Computed values

Crystal & Space group & System & Functional & Ballistic conductance per area (across the (001) plane) [×10¹⁵ S/m²] & Ballistic conductance per area (across the (100) plane) [×10¹⁵ S/m²] & Ballistic conductance per area (across the (010) plane) [×10¹⁵ S/m²] & Ballistic conductance per area (across the (110) plane) [×10¹⁵ S/m²] & Ballistic conductance per area (across the (101) plane) [×10¹⁵ S/m²] & Ballistic conductance per area (across the (011) plane) [×10¹⁵ S/m²] \\
\hline
Y$_3$Cu$_4$Si$_4$ (yttrium copper silicide) & Immm & r2SCAN structure, axes a < b < c & HSE06 hybrid DFT & 0.179 & 0.297 & 0.220 & 0.294 & 0.292 & 0.223 \\